Computed values

crystal  space group  theory  E$_{form}$ [eV per atom]
trigonal GaInO$_6$Te  P312, #149  HSE06 hybrid DFT  -1.3